Computed values

- Li2CaHfF8 in I-4, electrons: r2SCAN with spin–orbit coupling (remark: The electrons are so heavy that they may hop rather than move in bands, which the calculation assumes) Seebeck coefficient at 900 K (doping 1e+18 per cm³) -824 μV/K, Seebeck coefficient at 900 K (doping 1e+19 per cm³) -625 μV/K, Seebeck coefficient at 900 K (doping 1e+20 per cm³) -426 μV/K, Seebeck coefficient at 900 K (doping 1e+21 per cm³) -223 μV/K
- pavonite (AgBi$_3$S$_5$), holes in the valence band: r2SCAN with spin–orbit coupling (remark: The undoped crystal's own electrons and holes change the coefficient by 10 μV/K or more up to 10¹⁹ per cm³ at 600 K and up to 10²⁰ at 900 K, and the second set's often at heavier doping and lower temperature too. Those values, of which some even have their sign reversed, hang on the gap, and on giving electrons and holes the same relaxation time. r2SCAN usually makes a gap too narrow. HSE06 gives these bands a gap of 0.64 eV) Seebeck coefficient at 900 K (doping 1e+18 per cm³) -55 μV/K, Seebeck coefficient at 900 K (doping 1e+19 per cm³) 40 μV/K, Seebeck coefficient at 900 K (doping 1e+20 per cm³) 279 μV/K, Seebeck coefficient at 900 K (doping 1e+21 per cm³) 132 μV/K
- CuGaTeSe in Cc, electrons in the conduction band: HSE06 with spin–orbit coupling Seebeck coefficient at 900 K (doping 1e+18 per cm³) -409 μV/K, Seebeck coefficient at 900 K (doping 1e+19 per cm³) -235 μV/K, Seebeck coefficient at 900 K (doping 1e+20 per cm³) -150 μV/K
- Ba$_5$TeS$_4$ in C2/m, holes in the valence band: r2SCAN with spin–orbit coupling Seebeck coefficient at 900 K (doping 1e+18 per cm³) 675 μV/K, Seebeck coefficient at 900 K (doping 1e+19 per cm³) 477 μV/K, Seebeck coefficient at 900 K (doping 1e+20 per cm³) 281 μV/K, Seebeck coefficient at 900 K (doping 1e+21 per cm³) 99 μV/K
- K2NiF4-type Sr$_2$ZrO$_4$, holes in the valence band: r2SCAN with spin–orbit coupling Seebeck coefficient at 900 K (doping 1e+18 per cm³) 815 μV/K, Seebeck coefficient at 900 K (doping 1e+19 per cm³) 617 μV/K, Seebeck coefficient at 900 K (doping 1e+20 per cm³) 419 μV/K, Seebeck coefficient at 900 K (doping 1e+21 per cm³) 229 μV/K
- Y$_3$WB$_7$ in Cmcm, electrons in the conduction band: r2SCAN with spin–orbit coupling (remark: The undoped crystal's own electrons and holes change the coefficient by 10 μV/K or more up to 10²¹ per cm³ at 300 K, up to 10²¹ at 600 K and up to 10²¹ at 900 K, and the second set's often at heavier doping and lower temperature too. Those values hang on the overlap, and on giving electrons and holes the same relaxation time. r2SCAN can close a real gap. HSE06 gives these bands no gap) Seebeck coefficient at 900 K (doping 1e+18 per cm³) -6 μV/K, Seebeck coefficient at 900 K (doping 1e+19 per cm³) -7 μV/K, Seebeck coefficient at 900 K (doping 1e+20 per cm³) -10 μV/K, Seebeck coefficient at 900 K (doping 1e+21 per cm³) -34 μV/K
- LaCuSe$_2$ in P2$_1$/c, electrons in the conduction band: HSE06 with spin–orbit coupling Seebeck coefficient at 900 K (doping 1e+18 per cm³) -580 μV/K, Seebeck coefficient at 900 K (doping 1e+19 per cm³) -384 μV/K, Seebeck coefficient at 900 K (doping 1e+20 per cm³) -209 μV/K, Seebeck coefficient at 900 K (doping 1e+21 per cm³) -101 μV/K
- CaSnS$_2$ in P2$_1$/m, holes in the valence band: r2SCAN with spin–orbit coupling (remark: The undoped crystal's own electrons and holes change the coefficient by 10 μV/K or more up to 10¹⁸ per cm³ at 900 K, and the second set's often at heavier doping and lower temperature too. Those values hang on the gap, and on giving electrons and holes the same relaxation time. r2SCAN usually makes a gap too narrow. HSE06 gives these bands a gap of 0.81 eV) Seebeck coefficient at 900 K (doping 1e+18 per cm³) 337 μV/K, Seebeck coefficient at 900 K (doping 1e+19 per cm³) 286 μV/K, Seebeck coefficient at 900 K (doping 1e+20 per cm³) 124 μV/K
- cadmium tetrahydroborate in P4$_2$nm, holes in the valence band: HSE06 with spin–orbit coupling Seebeck coefficient at 900 K (doping 1e+18 per cm³) 830 μV/K, Seebeck coefficient at 900 K (doping 1e+19 per cm³) 631 μV/K, Seebeck coefficient at 900 K (doping 1e+20 per cm³) 434 μV/K, Seebeck coefficient at 900 K (doping 1e+21 per cm³) 240 μV/K
- K$_4$Na$_2$TeO$_6$ in P2$_1$/c, holes in the valence band: r2SCAN with spin–orbit coupling (remark: The holes are so heavy that they may hop rather than move in bands, which the calculation assumes) Seebeck coefficient at 900 K (doping 1e+18 per cm³) 862 μV/K, Seebeck coefficient at 900 K (doping 1e+19 per cm³) 663 μV/K, Seebeck coefficient at 900 K (doping 1e+20 per cm³) 465 μV/K, Seebeck coefficient at 900 K (doping 1e+21 per cm³) 266 μV/K
- Ba6ZrS8 in Fm-3m, electrons: HSE06 with spin–orbit coupling Seebeck coefficient at 900 K (doping 1e+18 per cm³) -686 μV/K, Seebeck coefficient at 900 K (doping 1e+19 per cm³) -488 μV/K, Seebeck coefficient at 900 K (doping 1e+20 per cm³) -292 μV/K, Seebeck coefficient at 900 K (doping 1e+21 per cm³) -116 μV/K
- Mg$_3$Hg$_2$Se$_5$ in I$\bar{4}$m2, holes in the valence band: HSE06 with spin–orbit coupling Seebeck coefficient at 900 K (doping 1e+18 per cm³) 681 μV/K, Seebeck coefficient at 900 K (doping 1e+19 per cm³) 484 μV/K, Seebeck coefficient at 900 K (doping 1e+20 per cm³) 288 μV/K, Seebeck coefficient at 900 K (doping 1e+21 per cm³) 107 μV/K